Computed values

Q: What does MACE-MPA-0 (machine-learned potential) give for Mn4Ga4AlIn3 (Imm2) (remark: not the ground state)?
A: The incompressibility is 71 GPa.

Task: estimate the PBEsol result for ordered GaP0.2As0.4Sb0.4 (I-4m2).
Answer: incompressibility 63 GPa

Q: What does PET-MAD-S 1.6 (machine-learned potential) give for Ag5Cu2 (I4/mmm)?
A: The incompressibility is 95 GPa.

Task: estimate the r2SCAN result for CdIn2SnAs3P (Cm).
Answer: incompressibility 59 GPa

Task: estimate the PET-MAD-S 1.6 (machine-learned potential) result for Ti3Si5C8 (R3m) (remark: doubtful: the cell is unstable against strain in DFT).
Answer: incompressibility 189 GPa

Q: What does PET-OMAD-S+D3(BJ) (machine-learned potential) give for ordered GaP0.8Sb0.2 (I-4)?
A: The incompressibility is 77 GPa.

Q: What does SevenNet-0 (machine-learned potential) give for Pt4Cu3Sn (I4/mmm)?
A: The incompressibility is 193 GPa.

Task: estimate the SevenNet-0 (machine-learned potential) result for TaTiCoRu5 (Pm).
Answer: incompressibility 231 GPa